CaRe₂O₈ in P4/nnc
functional: DFT (r2SCAN)
static dielectric constant: 5.1

Tl2LaICl4 in P4/mmm
functional: DFT (PBEsol)
remark: without LO-TO splitting
highest zone-center phonon frequency: 220 cm-1